Simulation summary

Within HSE06, freestanding monolayer 2H-MoS₂ under 4% biaxial tension with one S vacancy (remark: the spin is unsure; may be a broken-symmetry spin state; such sites, shapes and spins missed their lab check) is found to have a spin magnetic moment per supercell, charge state -1 of 1 Bohr magnetons.
Within transition-state theory on HSE06-D3(BJ)//r2SCAN+rVV10, the reaction O-H* + Ru(chd)(CO)3 → O-Ru(CO)3(chd·H)* (Ru(chd)(CO)3 = tricarbonyl(1,3-cyclohexadiene)ruthenium) on amorphous SiO2 with 4.1 OH per nm² (1.45 nm² cell, gas at 10 Pa) (remark: r2SCAN+rVV10 missed its lab check on sticking probabilities; an approximate top, which may be no true saddle; one patch of a glass that a learned potential made; the product can fall back, so it assumes a further step that takes 1 s; the slab has a lower form) is found to have a log₁₀ of the net reaction rate per surface site (s⁻¹) at 150 °C, side reactions ignored of -9.1, a log₁₀ of the net reaction rate per surface site (s⁻¹) at 250 °C, side reactions ignored of -10.4, a log₁₀ of the net reaction rate per surface site (s⁻¹) at 350 °C, side reactions ignored of -11.2 and a log₁₀ of the net reaction rate per surface site (s⁻¹) at 450 °C, side reactions ignored of -11.7.
An In atom (neighbours O at 2.05, 2.10, 2.13, 2.15 and 2.25 Å; nearest metal Ga at 3.04 Å; 4.07 Å from the defect) at an O vacancy (charge +1; the missing O was bonded to 1 In, 1 Ga and 1 Zn; nearest metals In at 1.9 Å, Zn at 2.1 Å, Ga at 2.3 Å, In at 3.0 Å and In at 3.4 Å) in amorphous InGaZnO4 was studied in r²SCAN (remark: not checked against measurements; a learned potential made the glass; it may ionize in a larger cell; this method's Ga and In couplings were 30 to 70% too small in two measured radicals; the isotropic part lacks core polarization; this form is never the stable one in HSE06), where its Fermi contact term for ¹¹⁵In equals 93.6 MHz, its ¹¹⁵In A-tensor principal value (smallest by absolute value) equals 92.4 MHz, its principal value of A(¹¹⁵In) with the second-largest magnitude equals 92.7 MHz and its principal hyperfine parameter Aii of ¹¹⁵In (largest in magnitude) equals 95.7 MHz.
Within RPBE//r2SCAN+rVV10, the reaction SiH2Cl* + H* → SiH2* + HCl(g) (elimination from an adsorbed fragment; the group's Cl leaves with the other site's H) at an atom of a step's edge and the lower terrace's nearest (C-SiH2Cl and Si-H) on otherwise hydrogen-terminated 4H-SiC(0001) surface with steps one bilayer high (2.62 nm² cell) (remark: not checked against measurements; the reference surface relaxed to a lower form) is found to have an E_rxn to fully separated products of 1.01 eV, a reaction energy to the adsorbed products, before desorption of 1.06 eV and a product desorption energy of -0.05 eV.